Calculated properties

a shorted capacitor of wurtzite Zn0.67Mg0.33O (0001) between Ti(0001) electrodes, 8 cation planes thick, ordered alloy with zigzag chains of the rarer cation, hcp Ti strained to fit the film, single domain, at the interface that the polarization points toward; r²SCAN+rVV10 (remark: not checked against measurements; an electrode reconstructed; an interface reacted); areal density of contacts from the film's Mg to the electrode's Ti 22.0 per nm²; shortest length of contacts from the film's Mg to the electrode's Ti 3.16 Å; mean length of contacts from the film's Mg to the electrode's Ti 3.27 Å